Computed values

Q: What does HSE06 give for P on In's site near the interface of Al2O3 on In-terminated InP(001) (3.0 Å into the InP from interface 1, the upper cation-terminated (001) face of InP against Al2O3, at a site bonded to 4 P) (remark: one site in one model; a metastable level; includes a wider rearrangement of the stack; not converged with the cell's size; this method missed its lab check)?
A: The transition level above valence band of InP (+1/0) is 0.17 eV, the transition level below conduction band of InP (+1/0) is 1.16 eV, the transition level above valence band of amorphous Al2O3 (+1/0) is 1.91 eV and the transition level below conduction band of amorphous Al2O3 (+1/0) is 3.53 eV.

Q: What does HSE06 give for an arsenic atom occupying an oxygen lattice site (As_O) in ZnO (total magnetization (μB): 2 for q = +1, 1 for q = 0) (remark: such values missed their lab check)?
A: The emission width at 0 K (electron capture at charge +1) is 0.35 eV and the emission width at 0 K (hole capture at charge 0) is 0.35 eV.

Task: estimate the r2SCAN-D4/SMD//B3LYP-D4 result for the aqueous reaction NH2OH + SiH(OH)2(SiH3) → Si(OH)2(ONH2)(SiH3) + H2 (undissociated molecules at 1 mol/L in pure water, no explicit solvent) (remark: checked against only a few measurements).
Answer: Gibbs energy of reaction at 25 °C -86.1 kJ/mol

Task: estimate the r2SCAN result for an interstitial platinum atom (Pt_i) in rutile GeO2.
Answer: distance from the Pt atom to its nearest neighbour, O (charge +4) 1.93 Å, distance from the Pt atom to its nearest neighbour, O (charge +3) 1.93 Å, distance from the Pt atom to its nearest neighbour, O (charge +2) 1.90 Å, distance from the Pt atom to its nearest neighbour, O (charge +1) 1.94 Å and distance from the Pt atom to its nearest neighbour, O (charge 0) 1.92 Å

Task: estimate the optB88-vdW//rev-vdW-DF2 result for SiF2N(CH3)2 adsorbed on the Si/Ti-terminated Ti5Si3(0001) surface (remark: the same calculation in rev-vdW-DF2 missed its lab check; the program warned about an electronic state).
Answer: formation energy (against CH4(g), NH3(g), SiH4(g), HF(g) and H2(g)) -3.68 eV

Q: What does HSE06 give for a pair made of a boron atom occupying a silicon lattice site and a chlorine atom occupying a carbon lattice site (B_Si–Cl_C) in 4H-SiC (minimum-energy configuration at every charge state) (remark: not checked against measurements)?
A: The lowest principal value of the elastic dipole (positive if it expands the crystal) (charge +2, Fermi level at the valence band top) is -3.3 eV, the middle principal value of the elastic dipole (positive if it expands the crystal) (charge +2, Fermi level at the valence band top) is 5.5 eV and the highest principal value of the elastic dipole (positive if it expands the crystal) (charge +2, Fermi level at the valence band top) is 12.7 eV.

Task: estimate the r2SCAN+rVV10//rev-vdW-DF2 result for atomic H on (CH3)3CN-precovered Mo(321) (3.0 (CH3)3CN/nm²) (1.67 nm² surface supercell) (remark: the same calculation in rev-vdW-DF2 missed its lab check on clean surfaces; the layer has a lower arrangement that the search missed; the search may have missed a lower arrangement of the layer; the clean surface's cell may differ in width).
Answer: change in adsorption energy from the clean surface (positive if weaker) -0.09 eV

Task: estimate the result of a mean-field microkinetic model on rev-vdW-DF2 (worse than guessing on published processes) for thermal atomic layer deposition of CoAl on the Al/Co-terminated CoAl(110) surface with Co(iPr-DAD)2 followed by AlCl3 and then H2 (doses: 10 Pa for 2 s then 100 Pa for 10 s then 100 Pa for 10 s, with 5 s purges, iPr-dad: 1,4-diisopropyl-1,4-diazabutadiene) (remark: this model missed its lab check; the model has no sink for the precursor's carbon, so any that stays limits growth; no growth of CoAl, with solid AlN favoured; that may be false, as this functional puts deposition too far uphill).
Answer: net Co growth per cycle (200 °C) 0.028 atoms/nm²

Task: estimate the r2SCAN+rVV10 result for La/Nb co-substituted Pca2₁ ZrO2 (La on 6.25% of cation sites, Nb on 6.25% of cation sites) ((001) thin film, in-plane biaxial strain -2%, one Zr28La2Nb2O64 quasirandom supercell, homogeneous ferroelectric switching along the polar/spacer layer-exchange path).
Answer: mean travel of the anions relative to the cations 0.593 Å and effective charge of an anion over its travel -2.05 e

Task: estimate the r2SCAN+rVV10 result for a supported 3-atom Sb cluster on hydroxylated m-HfO2(-111) bearing 2.3 terminal and 2.3 bridging OH groups per square nanometre (putative global minimum, unreacted with the surface) (remark: this method missed its lab check).
Answer: binding energy per atom against isolated adatoms (positive if bound) 1.29 eV, energy to detach one atom as an isolated adatom 1.71 eV and binding energy per atom against free atoms (positive if bound) 2.19 eV

Q: What does rev-vdW-DF2 give for inward diffusion of H at γ-TiAl(110) terminated by Al (indices of the four-atom cell, the most weakly bound atom of an adsorbed layer of 10.2 H atoms/nm² (7 per cell), with the others left on the surface, from its most stable site on the surface to that up to 2.15 Å deep) (remark: not checked against measurements; rough, as the saddle is mainly a motion of other atoms)?
A: The zero-point correction to the barrier is 0.01 eV and the rate prefactor (300 °C) is 6.1e+12 s⁻¹.

Q: What does r2SCAN give for a Zn atom (bonded to 4 O; 3.97 Å from the defect) at an O vacancy holding one H (charge +1; as H on metal; the missing O was bonded to 2 Ga and 1 Zn; nearest metals Zn at 1.9 Å, Ga at 2.0 Å, Ga at 2.4 Å, Zn at 3.2 Å and Ga at 3.3 Å) in amorphous oxide of Ga and Zn in the atomic ratio 1:2 (remark: such values missed their lab check; a learned potential made the glass)?
A: The quadrupole coupling C_Q of ⁶⁷Zn is 18.7 MHz and the field-gradient asymmetry η is 0.57.

Q: What does PBEsol ΔSCF on r2SCAN geometries give for a pair made of a silicon atom occupying a boron lattice site and a boron-site vacancy (Si_B–V_B) in c-BN (charge -2, atom: N with 3 B at 1.46 Å, 1.7 Å from the defect) (remark: such values missed their lab check)?
A: The core-level N 1s binding-energy shift (relative to the perfect crystal) is -3.69 eV.

Q: What does RPBE on r2SCAN geometries give for W impurity in OsAl (space group Pm-3m) (chemical potentials bounded by the elemental phases or spontaneous vacancy formation, competing compounds not considered) (remark: the same calculation in r2SCAN missed its lab check; may not be converged with the cell's size; this route is in doubt)?
A: The equilibrium activation energy of diffusion by Os vacancies, from its most stable site (Os-rich) is 5.33 eV and the equilibrium activation energy of diffusion by Os vacancies, from its most stable site (Al-rich) is 3.15 eV.

Task: estimate the PBEsol on HSE06 geometries result for Mn on Ga's site in zinc-blende GaAs (space group F-43m) (charge -1, spin 5/2, about Td symmetry, nucleus: Ga with 4 As at 2.42 to 2.47 Å, 4.02 Å from the atom with the most spin, mean of 12 alike) (remark: the isotropic part lacks core polarization).
Answer: isotropic ⁶⁹Ga hyperfine coupling a 17.7 MHz and axial ⁶⁹Ga hyperfine coupling b (A∥ = a + 2b) 0.67 MHz

Q: What does r2SCAN give for an O atom (bonded to 4 In; 3.91 Å from the defect) at an O vacancy (charge 0; the missing O was bonded to 1 In and 2 Zn; nearest metals Zn at 1.7 Å, In at 1.8 Å, Zn at 2.4 Å, In at 3.5 Å and In at 3.5 Å) in amorphous In-Zn oxide (In:Zn = 2:1) (remark: not checked against measurements; a learned potential made the glass; includes a lasting rearrangement of the glass; with the core hole its sign may differ)?
A: The initial-state O 1s binding-energy shift (relative to its element's mean in the defect-free film) is 0.45 eV and the initial-state O 1s binding-energy shift (relative to the same atom without the defect) is -0.12 eV.

Q: What does HSE06 at r2SCAN's lattice give for a pair made of a sodium atom occupying a calcium lattice site and an interstitial hydrogen atom (Na_Ca–H_i) in fluorite CaF2 (charge 0, C2v symmetry, local vibrational mode: the 2nd highest of 4, a bend or wag of H across its bonds to F and F)?
A: The harmonic wavenumber is 1553 cm-1.

Task: estimate the HSE06-D3(BJ)//r2SCAN+rVV10 result for the reaction Zr* + 4 F* + 4 CH3COOH(g) → Zr(CH3COO)4(g) + 4 HF(g) at the added Zr atom (originally bonded to 6 F) on β-ZrF4(100) plus one ZrF4 formula unit (surface unit cell of 1.54 nm²) (remark: r2SCAN+rVV10 missed its lab check on which materials etch).
Answer: overall reaction energy per atom removed 2.14 eV

Q: What does HSE06 on r2SCAN+rVV10 geometries give for polar orthorhombic (Pca21) HfO2 with La on 6.25% of the cation sites and compensating vacancies on 1.56% of the O sites ((001) film at +2% biaxial strain, one quasi-random Hf30La2O63 cell, uniform polarization reversal through the tetragonal structure) (remark: not checked against measurements; the tetragonal structure is no minimum here, so the path may pass by others)?
A: The switching barrier is 50.3 meV per formula unit.

Q: What does RPBE//r2SCAN+rVV10 give for the reaction I(g) → I(surface) on pristine CoSi2(111) slab with Si-Co-Si trilayer termination after I adsorption at 3.6 per nm² (surface unit cell of 1.10 nm²) (remark: not checked against measurements)?
A: The mean reaction energy (from zero up to this coverage) is -1.96 eV.

Task: estimate the LAK with a full core hole on r2SCAN geometries result for an O atom (of a hydroxyl; neighbours Zn at 2.10 Å (which has 4 O), In at 2.21 Å (5 O), In at 2.28 Å (5 O); H at 1.007 Å; 1.01 Å from the defect) at interstitial H (charge +1; as a hydroxyl; nearest metals Ga at 2.5 Å, Zn at 2.6 Å, In at 2.7 Å, Zn at 2.8 Å and In at 3.0 Å) in In-Ga-Zn oxide (amorphous, 2:1:1 metal atomic ratio) (remark: such values missed their lab check; a learned potential made the glass; includes a lasting rearrangement of the glass).
Answer: shift of the onset of the O K-edge absorption (relative to the same atom without the defect) 1.07 eV and shift of the centroid of the O K-edge absorption (relative to the same atom without the defect) 1.05 eV

Q: What does r2SCAN give for an O atom (bonded to 1 In and 2 Ga; 3.25 Å from the defect) at interstitial H (charge +1; as a hydroxyl; nearest metals Ga at 2.4 Å, In at 2.6 Å, Ga at 2.7 Å, In at 2.7 Å and Ga at 2.8 Å) in amorphous oxide of In and Ga in the atomic ratio 2:1 (remark: such values missed their lab check; a learned potential made the glass)?
A: The quadrupole coupling C_Q of ¹⁷O is 5.21 MHz and the field-gradient asymmetry η is 0.20.

Q: What does DD-PBE0 on HSE06 geometries give for a pair made of a nitrogen atom occupying an oxygen lattice site and an interstitial hydrogen atom (N_O–H_i) in C-type Y2O3 (charge +1, spin 1/2, about C1 symmetry, nucleus: N with 1 H at 1.04 Å and 4 Y at 2.40 to 2.60 Å, part of the defect and with the most spin) (remark: this charge is never the stable one)?
A: The isotropic ¹⁴N hyperfine coupling a is 20.4 MHz, the axial ¹⁴N hyperfine coupling b (A∥ = a + 2b) is 37.0 MHz and the net spin on the atom (in its Voronoi cell) is 0.744 electrons.

Q: What does r2SCAN give for an O atom (bonded to 2 Ga and 1 Zn; 2.80 Å from the defect) at an O vacancy holding one H (charge +1; as H on metal; the missing O was bonded to 1 In, 1 Ga and 2 Zn; nearest metals Ga at 1.8 Å, Zn at 2.0 Å, In at 2.5 Å, Zn at 2.6 Å and Ga at 3.2 Å) in amorphous In-Ga-Zn oxide (In:Ga:Zn = 1:1:4) (remark: such values missed their lab check; a learned potential made the glass; the sign means little, as η is near 1)?
A: The quadrupole coupling C_Q of ¹⁷O is 3.89 MHz and the field-gradient asymmetry η is 0.91.